Calculated properties

WMoO6 [Amm2] by PBE (remark: doubtful: it includes the strain energy of another functional's geometry) -> formation energy -2.00 eV/atom